Computed values

1. ZrSnS4 [Imma, No. 74], neutral H_i, 24-atom simulation cell, with respect to the elemental phases: DFT (r2SCAN) formation energy 0.14 eV
2. MgPbO2 [P4mm], neutral Mg vacancy (site 1 of 3), 24-atom cell, from the pure elements: rev-vdW-DF2 formation energy 7.06 eV
3. Nb2W2Se5Te3 [P3m1, No. 156], neutral V_Se (site 3 of 5), 36-atom simulation cell, with respect to the elemental phases: PET-OMAD-S (machine-learned potential) (remark: doubtful: it includes the strain energy of another functional's geometry) formation energy 3.76 eV
4. HfVN2 [P-6m2], neutral Hf interstitial, 32-atom cell, from the pure elements: DFT (r2SCAN) formation energy 5.17 eV